DFT results

CsNaMoO4·2H2O (space group P212121), (001) surface, ending in O over O and H, from the bulk band edges by hybrid DFT (HSE06) → VBM depth below vacuum 8.11 eV
La10S19 (space group P42/n), (100) surface, ending in S over La2S2, from the bulk band edges by DFT (r2SCAN) → VBM depth below vacuum 4.50 eV